First-principles data

Q: What does DFT (LDA) give for a neutral aluminum vacancy defect (Vac_Al) (next to 4 N) in Al5N4As in #8 (periodic cell with 30 atoms)?
A: The electronic DOS in a window of about ±0.4 eV centered on the Fermi energy is 0.179 states/eV per atom.

Q: What does DFT (r2SCAN) give for a neutral silver vacancy defect (Vac_Ag) (site 1 of 10) in Ag10In3SnSb2 in #6 (periodic cell with 32 atoms)?
A: The electronic DOS in a window of about ±0.4 eV centered on the Fermi energy is 0.311 states/eV per atom.

Q: What does DFT (r2SCAN) give for a neutral rubidium vacancy defect (Va_Rb) in elpasolite Rb2NaVF6 (periodic cell with 30 atoms)?
A: The electronic DOS in a window of about ±0.4 eV centered on the Fermi energy is 0.268 states/eV per atom, the DOS spin polarization near E_F is 100 %, the net spin magnetic moment per cell is 5 Bohr magnetons and the largest atomic spin magnetic moment is 1.663 Bohr magnetons.

Q: What does DFT (LDA) give for selenium at the tellurium position (Se_Te) (site 1 of 3) in Sn5Te6 in #12 (sublattice concentration 1/18)?
A: The electronic DOS in a window of about ±0.4 eV centered on the Fermi energy is 0.516 states/eV per atom.

Q: What does hybrid DFT (HSE06) give for zinc at the niobium position (Zn_Nb) (6-fold site) in Nb3Si2 in #127 (sublattice concentration 1/18)?
A: The electronic DOS in a window of about ±0.4 eV centered on the Fermi energy is 0.380 states/eV per atom.

Q: What does DFT (LDA) give for La2Pt2SbP in P3m1?
A: The electronic DOS in a window of about ±0.4 eV centered on the Fermi energy is 0.427 states/eV per atom.

Q: What does r2SCAN+SOC give for Nb2Ge in I4/mcm?
A: The electronic DOS in a window of about ±0.4 eV centered on the Fermi energy is 0.664 states/eV per atom.

Task: estimate the optB88-vdW result for Bi substituting for Mo (site 2 of 2) in VMo2TaS8 in Pmm2 (1 in 4).
Answer: electronic DOS in a window of about ±0.4 eV centered on the Fermi energy 0.457 states/eV per atom

Q: What does hybrid DFT (HSE06) give for phosphorus at the carbon position (P_C) in orthorhombic ditungsten carbide (with 25% phosphorus)?
A: The electronic DOS in a window of about ±0.4 eV centered on the Fermi energy is 0.386 states/eV per atom.

Task: estimate the DFT (r2SCAN) result for Te substituting for Se (2-fold site) in a sheet of WSnS2Se2 (8.33% Te).
Answer: electronic DOS in a window of about ±0.4 eV centered on the Fermi energy 0.346 states/eV per atom

Q: What does DFT (r2SCAN) give for a neutral Ba vacancy (8-fold site) in Ba2AlTe4 in P21/m (28-atom cell) (remark: doubtful: the cells may differ in a second way, such as a distortion that only some of them made, so their differences needn't come from the stated change)?
A: The electronic DOS in a window of about ±0.4 eV centered on the Fermi energy is 0.527 states/eV per atom.

Task: estimate the vdW-DF-C09 result for Pb substituting for In in BaCa2Mg2In2 in R-3m (1 in 8).
Answer: electronic DOS in a window of about ±0.4 eV centered on the Fermi energy 0.533 states/eV per atom

Task: estimate the DFT (PBEsol) result for tin at the zinc position (Sn_Zn) (5-fold site) in CaZn2Al2 in #129 (with 5% tin).
Answer: electronic DOS in a window of about ±0.4 eV centered on the Fermi energy 0.334 states/eV per atom

Q: What does DFT (PBEsol) give for manganese at the cobalt position (Mn_Co) (site 1 of 3) in Ir3Co4Ag in #10 (sublattice concentration 1/16)?
A: The electronic DOS in a window of about ±0.4 eV centered on the Fermi energy is 1.253 states/eV per atom, the DOS spin polarization near E_F is -25.34 %, the net spin magnetic moment per cell is 31.57 Bohr magnetons and the largest atomic spin magnetic moment is 3.114 Bohr magnetons.

Task: estimate the DFT (PBEsol) result for TiMo7 in P2/m.
Answer: electronic DOS in a window of about ±0.4 eV centered on the Fermi energy 0.601 states/eV per atom

Q: What does SCAN+rVV10 give for platinum at the palladium position (Pt_Pd) in 1T-palladium diselenide (sublattice concentration 1/9)?
A: The electronic DOS in a window of about ±0.4 eV centered on the Fermi energy is 0.336 states/eV per atom.

Task: estimate the v2-sregTM result for ordered Hf0.125Ti0.875S in #187.
Answer: electronic DOS in a window of about ±0.4 eV centered on the Fermi energy 0.272 states/eV per atom

Q: What does r2SCAN+rVV10 give for Hf2Zr3Ti5Zn10 in #107?
A: The electronic DOS in a window of about ±0.4 eV centered on the Fermi energy is 0.544 states/eV per atom and the E_mix (ref. HfZr4Zn5 and HfTi4Zn5, both P4/mmm) is 10.43 meV/atom.

Q: What does optPBE-vdW give for a neutral N interstitial in Hf2MoGa5 in I4/mmm (32-atom cell)?
A: The electronic DOS in a window of about ±0.4 eV centered on the Fermi energy is 0.474 states/eV per atom.

Task: estimate the SOGGA11 result for enargite-type Cu3SbS4.
Answer: electronic DOS in a window of about ±0.4 eV centered on the Fermi energy 0.268 states/eV per atom

Task: estimate the LDA (VWN) result for ZrTaSe2Te2 in P-3m1.
Answer: electronic DOS in a window of about ±0.4 eV centered on the Fermi energy 0.421 states/eV per atom

Task: estimate the DFT (r2SCAN) result for a neutral gallium-on-platinum antisite defect (Ga_Pt) (site 1 of 3) in Ca2Pt4Zn3Ga in #115 (periodic cell with 30 atoms).
Answer: electronic DOS in a window of about ±0.4 eV centered on the Fermi energy 0.363 states/eV per atom

Q: What does DFT (r2SCAN) give for a neutral Pd vacancy in SrPdIn in P-6m2 (36-atom cell)?
A: The electronic DOS in a window of about ±0.4 eV centered on the Fermi energy is 0.615 states/eV per atom.

Q: What does DFT (r2SCAN) give for a neutral H interstitial in Pd7Ni in Fm-3m (32-atom cell)?
A: The electronic DOS in a window of about ±0.4 eV centered on the Fermi energy is 1.195 states/eV per atom, the DOS spin polarization near E_F is -43.69 % and the largest atomic spin magnetic moment is 1.159 Bohr magnetons.